Within r2SCAN+D3(BJ), a freestanding sheet of HfSnS4 (Pmc21, no. 26) (layer number N = 1) is found to have a VBM depth below vacuum of 6.9 eV.

Within PBEsol, the (110) LaTaN2O surface (Pmc21, no. 26) (9.9 Å thick film) is found to have a VBM depth below vacuum of 5.6 eV.

A neutral S-site vacancy (next to 1 Ti and 2 Zr) in a sheet of Zr3TiS8 (36-site supercell) was studied in HISS (remark: doubtful), where its VBM depth below vacuum equals 7.2 eV.

The (11-20) surface of CuSiAsS (R3m) (3.8 Å film) was studied in HSE06, where its VBM depth below vacuum equals 5.8 eV.

Within rVV10, a freestanding sheet of SbSeCl (R-3m, no. 166) (3-layer stack) (remark: doubtful) is found to have a VBM depth below vacuum of 6.5 eV.

Within r2SCAN, the (100) surface of CsTlCu2Cl4 (I222) (18.4 Å film) is found to have a VBM depth below vacuum of 5.4 eV.

the (101) K2OsO2Cl4 surface (I4/mmm, no. 139) (10.8 Å thick film) was studied in PBEsol, where its VBM depth below vacuum equals 5.9 eV.

the (010) La3NPBi surface (P21/m, no. 11) (4.3 Å thick film) was studied in HSE06, where its VBM depth below vacuum equals 3.2 eV.

Within HSE06, the (11-20) surface of La2NiCuO6 (R-3) (5.4 Å film) is found to have a VBM depth below vacuum of 6.9 eV.

Within rMS-RPBEl, a slab cut parallel to the (11-20) plane of MgHgI2 (film thickness ~8 Å, plane indexed on the ordered lattice) is found to have a VBM depth below vacuum of 5.0 eV.

the (11-20) InSn2Te3 surface (P-3m1, no. 164) (8.8 Å thick film) was studied in r2SCAN, where its VBM depth below vacuum equals 4.5 eV.

Within PBEsol, the (100) KGdPdO3 surface (C2/m, no. 12) (12.5 Å thick film) is found to have a VBM depth below vacuum of 3.2 eV.

the (100) GaAlSb2 surface (Pmn21, no. 31) (17.3 Å thick film) was studied in PBEsol, where its VBM depth below vacuum equals 4.7 eV.

Within PBEsol, the (11-20) Al2B3P4As surface (R3m, no. 160) (3.5 Å thick film) is found to have a VBM depth below vacuum of 5.4 eV.

The (11-20) surface of MgCd3S3Se (P3m1) (8.3 Å film) was studied in r2SCAN, where its VBM depth below vacuum equals 6.3 eV.

the (100) MgCdSSe surface (Pmn21, no. 31) (4.2 Å thick film) was studied in LDA, where its VBM depth below vacuum equals 6.4 eV.

the (11-20) ZnAlAsS surface (R3m, no. 160) (9.8 Å thick film) was studied in HISS, where its VBM depth below vacuum equals 6.3 eV.

Within PBEsol, the (110) Cs3Te2Se2 surface (P-1, no. 2) (8.8 Å thick film) is found to have a VBM depth below vacuum of 3.3 eV.

Within HSE12, a freestanding sheet of BiSeBr (P63mc, no. 186) (4-layer stack) (remark: doubtful) is found to have a VBM depth below vacuum of 7.2 eV.

Within HSE12, the (100) AuSbS2 surface (P-1, no. 2) (10.7 Å thick film) is found to have a VBM depth below vacuum of 6.3 eV.

Within rev-vdW-DF2+U, a Ce dopant on a Th site in a sheet of Th2S2SeH2 (x_Ce = 12.5%) (remark: doubtful) is found to have a VBM depth below vacuum of 7.3 eV.

Within optB88-vdW, a sheet of PdSeO3 (C2/m) (1 layer) is found to have a VBM depth below vacuum of 4.8 eV.

Within PBE0@PBE, the (010) Ca2ZrSnS6 surface (P21/c, no. 14) (14.0 Å thick film) is found to have a VBM depth below vacuum of 7.0 eV.

A slab cut parallel to the (001) plane of TlCO2H (thickness of about 9 Å, with substitution of the outermost O by S) was studied in PBEsol, where its VBM depth below vacuum equals 5.9 eV.